Formula  System  Theory  Isotropic ¹⁷O hyperfine coupling a [MHz]  Axial ¹⁷O hyperfine coupling b (A∥ = a + 2b) [MHz]  Quadrupole coupling eQVzz/h of ¹⁷O [MHz]  Net spin on the atom (in its Voronoi cell) [electrons]
low quartz (silicon(IV) oxide)  O-Zr pair (O_i–Zr_Si), charge +2, spin 1, about C1 symmetry, nucleus: O with 2 Si at 1.57 to 1.65 Å, 3.31 Å from the atom with the most spin  PBEsol on HSE06 geometries  -3.74  -1.81  -4.88  0.020